Calculated properties

Ir3Al5 in P2/m / DFT (r2SCAN) / electron-phonon resistivity at 300 K: 29.2 uOhm cm
BaMgSe2 in Cmcm / PET-OMat-S (machine-learned potential) / wavenumber of the lowest-lying optical phonon at the Brillouin zone centre (negative if imaginary): -37.61 1/cm
nine-layer rhombohedral BaRuO3 / DFT (LDA) / electronic DOS in a window of about ±0.4 eV centered on the Fermi energy: 0.606 states/eV per atom
BaSr2S3 in #71 / GW (G0W0 from PBEsol) / calculated VBM–CBM gap: 2.98 eV